DFT results

Calculations on a shorted capacitor of polar (Pca21) Hf0.5Zr0.5O2 (001) between Ta-ended TaN(111) electrodes (8 cation planes thick, ordered alloy, rock-salt TaN strained to fit the film, abrupt single-domain model, polarization counted from cubic fluorite, with 1/2 O added and 1/2 H added for each outermost cation at its top interface, at the bottom electrode) with TASK on r²SCAN+rVV10 geometries (remark: the same calculation in r2SCAN+rVV10 missed its lab check; an electrode reconstructed; includes any change in the interface's bonding) yield a ΔΦB for electrons (P away from electrode − P toward electrode) of -0.86 eV.
With spin-polarized r²SCAN+rVV10 on geometries relaxed without spin, we obtain for a shorted capacitor of polar (Pca21) Hf0.5Zr0.5O2 (001) between O-ended IrO2(100) electrodes (8 cation planes thick, ordered alloy, rutile IrO2 strained to fit the film, abrupt single-domain model, polarization counted from cubic fluorite, with 1/2 O added and 1/2 H added for each outermost cation at its top interface, at the bottom electrode) (remark: the same calculation in r2SCAN+rVV10 missed its lab check; sensitive to spin; includes any change in the interface's bonding) a ΔΦB for electrons (P away from electrode − P toward electrode) of 1.94 eV.
Calculations on ferroelectric orthorhombic (Pca2_1) Hf0.5Zr0.5O2(111) sandwiched between short-circuited Rh(111) electrodes (6 cation planes thick, ordered alloy, fcc Rh strained to fit the film, abrupt single-domain model, polarization counted from cubic fluorite, with 1/2 N added for each outermost cation at its top interface, at the bottom electrode) with r²SCAN+rVV10 (remark: this method missed its lab check; includes any change in the interface's bonding) yield a ΔΦB for electrons (P away from electrode − P toward electrode) of -0.07 eV and an effective screening length of -0.010 Å.
With spin-polarized r²SCAN+rVV10 on geometries relaxed without spin, we obtain for a short-circuited RuAl(110)/Hf0.5Zr0.5O2(001)/RuAl(110) capacitor with a ferroelectric Pca2_1 film (8 cation planes thick, ordered alloy, CsCl-type RuAl strained to fit the film, abrupt single-domain model, polarization counted from cubic fluorite, with 1/2 O removed and 1/2 N added for each outermost cation at its top interface, at the bottom electrode) (remark: the same calculation in r2SCAN+rVV10 missed its lab check; includes any change in the interface's bonding) a ΔΦB for electrons (P away from electrode − P toward electrode) of -0.02 eV.